1. gaseous AlMe(NEt2), name: (diethylamido)(methyl)aluminium: binary-encounter-Bethe (BEB) theory on Hartree-Fock orbitals with an ωB97M-V threshold (remark: not checked against measurements) electron-impact TICS at 8 eV 0.280 Å², electron-impact TICS at 10 eV 0.858 Å², electron-impact TICS at 12 eV 1.59 Å², electron-impact TICS at 15 eV 3.27 Å², electron-impact TICS at 20 eV 7.53 Å², electron-impact TICS at 30 eV 13.6 Å²